compound  symmetry  system  functional  remark  result
NbNi₈  No. 139  +0.75% equibiaxial strain in (100)  DFT-PBEsol  -  unit-cell parameter c 3.569 Å; volumetric mass density 9.337 g/cm³; mean nearest-neighbour distance 2.455 Å; minimum distance from Nb to its nearest neighbors 2.504 Å; distance from niobium to the furthest atom in its first coordination sphere 2.536 Å; strain along the (100) plane normal -0.579 %
HfPt₂Se₄Te₂  No. 8  -  r²SCAN+D3(BJ)  -  ⟨dNN⟩ (Hf site, 8-fold coordination) 2.890 Å
CdZnGe₂As₄  No. 82  uniaxial strain ∥ [001]: +0.8%  hybrid DFT (HSE06)  -  theoretical E_gap 0.72 eV
YGaI₂Cl₂  No. 2  +2% equibiaxial strain in (001)  DD-r²SCANH  -  theoretical Eg (direct) 3.554 eV
Au2AlBSe4  I-4  -  DFT-PBEsol  doubtful: the gap is so narrow that the bands may be inverted  average electron effective mass 0.05 m0
WSe₃  No. 127  -  PET-OMAD-S (machine-learned potential)  without LO-TO splitting  highest phonon wavenumber at q = 0 (without LO–TO splitting) 346 cm-1
Zn₃S₂Se  No. 186  2 GPa  DFT-PBEsol  -  ΔV/V -2.552 %
MgCeRu₂P₂  No. 164  -  PET-OMat-S (machine-learned potential)  -  atomic volume 16.6 Å^3/atom
HfSe3  P21/m  -1% biaxial strain in the (001) plane  r²SCAN+D3(BJ)  -  distance from hafnium to the furthest atom in its first coordination sphere 2.847 Å; strain along the (001) plane normal 0.477 %
PtAu₅  No. 189  uniaxial strain ∥ [11̄00]: -3%  DFT-PBEsol  -  mean density of states in a window of roughly ±0.2 eV centred on EF 0.326 states/eV per atom; uniaxial stress σ (positive in tension) -5.756 GPa
Cu₃Co₄Ni₅  No. 25  20 GPa  AM05  -  theoretical E_gap 0.00 eV
WRhNi₂  No. 123  in the unit cell of TaRhNi₂  DFT-PBEsol  -  mean density of states in a window of roughly ±0.2 eV centred on EF 1.363 states/eV per atom; Fermi-surface average of vF 2.168 10⁵ m/s; GH 87.93 GPa; Young's modulus (Voigt–Reuss–Hill average) 236.2 GPa; elastic tensor component C11 371.5 GPa; elastic tensor component C12 208.1 GPa